Within vdW-DF2, YZr2N3 (P-3m1) is found to have a frequency of the lowest Γ-point optical mode (negative values denote imaginary frequencies) of 121.1 1/cm. Within r²SCAN, Li2H4O2BrI (Pmm2) (uniaxial [001] strain of +1%, laterally clamped) is found to have a frequency of the lowest Γ-point optical mode (negative values denote imaginary frequencies) of 33.53 1/cm, a mean clamped-ion dielectric constant of 2.968 and a n∞ (orientational average) of 1.723. Within GGA-PBEsol, MgCdGe2As4 (I-4) (+2% uniaxial strain along [100], other dimensions held) is found to have a frequency of the lowest Γ-point optical mode (negative values denote imaginary frequencies) of 52.17 1/cm. Nb2W3Mo4 (P-3m1) was studied in HSE, where its frequency of the lowest Γ-point optical mode (negative values denote imaginary frequencies) equals 122.4 1/cm. Within GGA-PBEsol, full-Heusler Co2MnGa (uniaxial [111] strain of +4.5%, laterally clamped) is found to have a frequency of the lowest Γ-point optical mode (negative values denote imaginary frequencies) of 195.4 1/cm. α′-Ag3In (Pm-3m) (shear strain of +2.25% between the [001] and [110] directions) was studied in PET-MAD-S 1.6 (machine-learned potential), where its frequency of the lowest Γ-point optical mode (negative values denote imaginary frequencies) equals 91.60 1/cm. Within EAM (force field), TiAu5 (Cmmm) is found to have a frequency of the lowest Γ-point optical mode (negative values denote imaginary frequencies) of 65.74 1/cm. Within GGA-PBEsol, Mg6SSe2Te3 (Pm) ((100) biaxial strain, ε∥ = +2.4%, ε⊥ = 0) is found to have a frequency of the lowest Γ-point optical mode (negative values denote imaginary frequencies) of 39.95 1/cm, a mean clamped-ion dielectric constant of 5.228 and a n∞ (orientational average) of 2.286. Within r²SCAN, Hg2Mg2Se3Te (P-4m2) ((100)-plane biaxial strain: +0.8%) is found to have a frequency of the lowest Γ-point optical mode (negative values denote imaginary frequencies) of 12.63 1/cm. TaVGa2 (Amm2) was studied in HSE, where its frequency of the lowest Γ-point optical mode (negative values denote imaginary frequencies) equals 45.67 1/cm. Within r²SCAN, W3Mo5 (P4/mmm) (using the W3Cr5 cell parameters) is found to have a frequency of the lowest Γ-point optical mode (negative values denote imaginary frequencies) of 92.15 1/cm. Within PBEsol+D3(BJ), Ga4TeS3 (P3m1) ((0001)-plane biaxial strain: -2.25%) is found to have a frequency of the lowest Γ-point optical mode (negative values denote imaginary frequencies) of 26.97 1/cm. BaRuIn3 (Pm-3m) was studied in GGA-PBEsol, where its frequency of the lowest Γ-point optical mode (negative values denote imaginary frequencies) equals 59.82 1/cm. BaSrCdF6 (Imm2) was studied in r²SCAN, where its frequency of the lowest Γ-point optical mode (negative values denote imaginary frequencies) equals 76.04 1/cm, its mean clamped-ion dielectric constant equals 2.361 and its n∞ (orientational average) equals 1.537. PdRhIn2 (Fm-3m) was studied in LDA, where its frequency of the lowest Γ-point optical mode (negative values denote imaginary frequencies) equals 110.4 1/cm. Rb4GaI5 (I4) was studied in r²SCAN, where its frequency of the lowest Γ-point optical mode (negative values denote imaginary frequencies) equals 28.58 1/cm, its mean clamped-ion dielectric constant equals 3.062, its n∞ (orientational average) equals 1.750 and its Δn (ne − no) equals -0.017. Ga3Bi3Te4Se2 (P-1) was studied in PET-OMAD-S (machine-learned potential), where its frequency of the lowest Γ-point optical mode (negative values denote imaginary frequencies) equals 33.85 1/cm. Within r²SCAN, Ba2CuO3 (Immm) ((001) biaxial strain, ε∥ = +1.5%, ε⊥ = 0) is found to have a frequency of the lowest Γ-point optical mode (negative values denote imaginary frequencies) of 85.68 1/cm. Within PET-MAD-S 1.6 (machine-learned potential), FrYSe2 (R-3m) (uniaxially strained by +0.8% along [11-20]) is found to have a frequency of the lowest Γ-point optical mode (negative values denote imaginary frequencies) of 37.12 1/cm. Within PET-OMat-S (machine-learned potential), BaCu4As2 (R-3m) is found to have a frequency of the lowest Γ-point optical mode (negative values denote imaginary frequencies) of 58.10 1/cm. cinnabar-type HgTe ((11-20)-plane biaxial strain: -2%) was studied in r²SCAN, where its frequency of the lowest Γ-point optical mode (negative values denote imaginary frequencies) equals 22.40 1/cm. GdMnCo4 (F-43m) was studied in SevenNet-0 (machine-learned potential) (remark: not the ground state), where its frequency of the lowest Γ-point optical mode (negative values denote imaginary frequencies) equals 92.76 1/cm. Na4Au2PBi (Amm2) was studied in PET-OMat-S (machine-learned potential), where its frequency of the lowest Γ-point optical mode (negative values denote imaginary frequencies) equals 30.83 1/cm. K2AgIrCl6 (P-3m1) (+1% uniaxial strain along [1-100]) was studied in LDA, where its frequency of the lowest Γ-point optical mode (negative values denote imaginary frequencies) equals -29.78 1/cm.